Simulation summary

formula & symmetry & case & theory & remark & result \\
\hline
cyclo[CH$_{2}$CH$_{2}$CH$_{2}$CH$_{2}$CH$_{2}$CH] surface species on tungsten (110) & - & - & optB88-vdW//rev-vdW-DF2 & the same calculation in rev-vdW-DF2 missed its lab check & formation energy referenced to gas-phase CH$_{4}$ and H$_{2}$ 3.53 eV \\
gas-phase reaction AuCl(PH3) → AuCl + PH3 & - & - & a collision-limit estimate on ωB97M-V//PBE0-D3(BJ) & not checked against measurements & log10 of an upper bound on the high-pressure rate constant in s⁻¹ at 200 °C -6.6; log10 of an upper bound on the high-pressure rate constant in s⁻¹ at 300 °C -2.4; log10 of an upper bound on the high-pressure rate constant in s⁻¹ at 400 °C 0.5 \\
gas-phase reaction Ta(NEtMe)5 → TaH(NEtMe)4 + MeN=CHMe & - & - & transition-state theory on ωB97M(2)//PBE0-D3(BJ) & not checked against measurements & decadic logarithm of k∞ in s⁻¹ at a temperature of 200 °C -4.6; decadic logarithm of k∞ in s⁻¹ at a temperature of 300 °C -1.5; decadic logarithm of k∞ in s⁻¹ at a temperature of 400 °C 0.7 \\
SiO$_{2}$(101) (α-cristobalite, single SiOH: 4.9 nm⁻²) & - & surface O atom (bonded to H and Si, and to Ga of the adsorbate; donating an H bond to O; 0.1 Å below the adsorbate-free surface's top heavy atom) beside the adsorbed product of the step O-H* + GaMe3 → O-GaMe2* + CH4, coverage 0.61 per nm² & r2SCAN on r2SCAN+rVV10 geometries & the product may have lower forms & ground-state Bader charge of O -1.48 e; QTAIM charge of O in the presence of the core hole, including the hole's charge -1.03 e \\
amorphous SiBCN (hydrogen content 8 at.%, cell composition Si$_{28}$B$_{24}$N$_{54}$C$_{8}$H$_{10}$) & - & reaction Si-C + H2 → Si-H + H-C of one molecule with one Si-C bond, at one 1.9 Å bond picked as typical, with the attacked Si bonded to 3 N and 1 C, and the leaving C to 2 B and 2 Si at angles of 99°, 107° and 119° to the bond, at the transition state & r2SCAN+rVV10 & the glass is a bond-switching model; other bonds change too & magnitude of the imaginary frequency with all other glass atoms fixed 830 1/cm; distance between the attacked Si and the leaving C 2.66 angstrom; Si(attacked)–H(attacking, from the molecule) distance 1.60 angstrom; r(attacking H···transferred H) 0.97 angstrom; leaving C–transferred H separation 1.44 angstrom \\
GaN (10-10) surface, otherwise clean & - & reaction Cl* + H* → HCl(g) (recombinative desorption) at two bonded surface atoms (Ga-Cl and N-H), 1.32 nm² cell & RPBE//r2SCAN+rVV10 & not checked against measurements & reaction energy ΔE$_{r}$ to the isolated products 2.52 eV \\
gaseous SiCl2(NCMe) & - & name: (acetonitrile)dichlorosilicon & ωB97M-V without VV10//ωB97X-D3(BJ) & - & dipole moment 8.64 D \\
aqueous conversion of [Ta(CHO2)(OH)4(H2O)] (distorted octahedral, singlet, ligand bound by 1 carboxyl O) to [Ta(CHO2)(OH)4] (octahedral, singlet, ligand bound by 2 carboxyl O) & - & balanced by liquid water; ligand, in any protonation state: formate & r2SCAN-D4/SMD//B3LYP-D4 with no outer waters & not checked against measurements & ΔG⦵ at 25 °C 17.4 kJ mol⁻¹ \\
amorphous Si3N4 with 4.3 NH2 and 4.3 NH per nm² & - & reaction N-H* + HfCl4 → N-HfCl3* + HCl at a full inhibitor layer of butanoic acid (bound by nPrCOOH + NH2* → C4H7O2* + NH3; 4.3 per nm²), less one molecule per cell,, 1.16 nm² cell, gas at 10 Pa & transition-state theory on rev-vdW-DF2//r2SCAN+rVV10 & not checked against measurements; its edge-sharing tetrahedra may be unusually reactive; one patch of a glass that a learned potential made; the slab has a lower form; with estimated vibrations & activation energy for reaction out of the adsorbed state from the Arrhenius equation at 250 °C 1.59 eV; log10[k(250 °C)/s⁻¹] for the adsorbed precursor state reacting -2.2; decadic logarithm of the reverse reaction rate constant, k in s⁻¹, at 250 °C 8.1; decadic logarithm of the reaction probability per incident molecule at 250 °C -8.0 \\
parallel bilayer of MgCl2 on H-MoTe2 midway between AbA BcA and AbA CaB stacking & - & sites lettered from the bottom, anions in capitals, strained to a common lattice & rev-vdW-DF2 & not checked against measurements; sensitive to the choice of valence shells & energy measured from the AbA BcA registry 13.13 meV per unit cell; d$_{int}$ (distance between the layers' facing atomic planes) 3.518 angstrom \\
Y$_{3}$Ni$_{6}$Al$_{2}$ & #229 & r2SCAN structure & r2SCAN + Boltzmann transport with a constant mean free path & this method missed its lab check; the mean Hall coefficient's sign depends on the scattering that is assumed & ordinary low-field Hall coefficient R$_{H}$ at 295 K (negative for electrons) 5.61 ×10⁻¹⁰ m³/C \\
gas-phase dissociative ionization e⁻ + SnH3(OMe) → SnH2(OMe)⁺ + H + 2 e⁻ & - & - & B2GP-PLYP-D3(BJ)//ωB97X-D3(BJ) & not checked against measurements & 0 K thermochemical limit for the reaction 10.31 eV \\
vapor-phase ligand metathesis of ScCl$_{3}$ with AlI$_{3}$ giving ScCl$_{2}$I and AlClI$_{2}$ & - & - & collision-limit rate theory on r2SCAN-D4//ωB97X-D3(BJ) & not checked against measurements; no saddle was found, and the real rate may be far lower; one step's saddle wasn't found in DFT; the pair may be trapped as a complex & log10 of an upper limit on the rate constant (cm³ molecule⁻¹ s⁻¹) at 100 °C in the high-pressure limit -9.7; log10 of an upper limit on the rate constant (cm³ molecule⁻¹ s⁻¹) at 200 °C in the high-pressure limit -9.7; log10 of an upper limit on the rate constant (cm³ molecule⁻¹ s⁻¹) at 300 °C in the high-pressure limit -9.6; log10 of an upper limit on the rate constant (cm³ molecule⁻¹ s⁻¹) at 400 °C in the high-pressure limit -9.6 \\
clean anatase TiO$_{2}$(101) with adsorbed MoF$_{6}$ & - & coverage 0.86 per nm², intact & RPA@PBEsol//r2SCAN+rVV10 & not checked against measurements; at best metastable, as a reacted form is lower in r2SCAN+rVV10 & E$_{slab}$+ads − E$_{slab}$ − E$_{ads}$,free -0.39 eV \\
amorphous InGaZnO4 (cooled at 270 K/ps) & - & O atom (bonded to 1 In, 1 Ga and 1 Zn; 3.64 Å from the defect) at an O vacancy (charge 0; the missing O was bonded to 2 In and 1 Zn; nearest metals Zn at 1.7 Å, In at 1.9 Å, In at 2.4 Å, Zn at 2.9 Å and Zn at 3.1 Å) & r2SCAN & such values missed their lab check; a learned potential made the glass; the sign means little, as η is near 1 & NQCC C_Q for ¹⁷O 4.71 MHz; asymmetry parameter of the nuclear quadrupole interaction 0.91 \\
amorphous indium gallium zinc oxide with an atomic ratio of In:Ga:Zn = 2:1:1 & - & In atom (bonded to 5 O and 1 H; to 6 O without the defect; 2.07 Å from the defect) at an O vacancy holding two H (charge +2; as one H on metal and a hydroxyl; the missing O was bonded to 3 In and 1 Zn; nearest metals Zn at 1.8 Å, In at 2.1 Å, In at 2.4 Å, In at 2.4 Å and Ga at 3.8 Å) & HSE06 on r2SCAN geometries & such values missed their lab check, which had only other elements; a learned potential made the glass & C_Q(¹¹⁵In) 346 MHz \\
the gas-phase dissociative electron attachment e⁻ + C3F8 → n-C3F7⁻ + F & - & parent molecule: octafluoropropane & B2GP-PLYP-D3(BJ)//ωB97X-D3(BJ) & not checked against measurements & 0 K thermochemical limit for the reaction 3.28 eV \\
AbA-BcB-CaC-AbA-BcB-CaC stacked 6-layer WSe$_{2}$ & - & sites lettered from the bottom, anions in capitals & optB86b-vdW & not checked against measurements & valence band maximum with respect to the top-surface vacuum level -5.129 eV; conduction band edge E$_{c}$ relative to the vacuum level on the upper side -4.132 eV \\
SiH2Cl2 adsorbed on Ni/Si-terminated NiSi(010) (axes b < a < c) & - & - & rev-vdW-DF2 & - & shortest adsorbate-to-substrate Si–Ni bond distance 2.26 angstrom; shortest adsorbate-to-substrate H–Ni bond distance 1.61 angstrom; d$_{max}$(Cl-Si) within the adsorbate 2.09 angstrom; d$_{max}$(Si-H) within the adsorbate 1.70 angstrom \\
anatase TiO$_{2}$ supercell of 16 formula units with 1 Sc and 1 Ta substituting for Ti & - & lowest arrangement found, stress-free, space group Pmm2, the ideal anatase cell's axes a ≤ b & LDA & not checked against measurements & unit cell parameter a 3.759 angstrom; length of lattice vector b 3.764 angstrom; lattice parameter c 9.551 angstrom; unit-cell volume per formula unit (V/Z) 33.78 Å3 \\
substrate-free Hf$_{0.5}$Zr$_{0.5}$O$_{2}$ film with a thickness of 6 cation layers, cut parallel to the (001) plane of the polar Pca21 crystal & - & polar axis c, Hf and Zr in alternate planes, at +1.5% biaxial strain, with 1 × (OH⁻ added on the positive face and H⁺ added on the negative face) per 27 Å² cell & r2SCAN+rVV10 & not checked against measurements; rough, as the bare film leaves this phase & ΔE per surface charge pair added by H$_{2}$O uptake, vs. the bare slab (negative if favorable) -1.465 eV \\
gaseous MoCl4Br & - & name: bromotetrachloromolybdenum & B2GP-PLYP-D3(BJ)//ωB97X-D3(BJ) & not checked against measurements & vertical IE 8.73 eV; IE_ad 8.76 eV; vertical electron affinity 3.56 eV; adiabatic electron affinity (AEA) 3.97 eV; vertical detachment energy of the anion 4.05 eV \\
gas-phase dissociative electron attachment e⁻ + InMe(dmp) → InMe⁻ + dmp & - & dmp: 3-dimethylaminopropyl & r2SCAN-D4//ωB97X-D3(BJ) & not checked against measurements & 0 K thermochemical limit for the reaction 1.19 eV \\
amorphous indium gallium zinc oxide with an atomic ratio of In:Ga:Zn = 1:1:4 & - & Zn atom (bonded to 5 O; 3.44 Å from the defect) at an O vacancy holding one H (charge -1; as H on metal; the missing O was bonded to 1 In, 1 Ga and 2 Zn; nearest metals Zn at 1.6 Å, In at 1.6 Å, Zn at 2.1 Å, Zn at 2.4 Å and Ga at 2.9 Å) & HSE06 on r2SCAN geometries & such values missed their lab check; a learned potential made the glass; it may ionize in a larger cell; metals trap two of the electrons, and in HSE06 such forms are almost never as stable as charge +1; the sign means little, as η is near 1 & QCC C_Q for Zn-67 22.5 MHz \\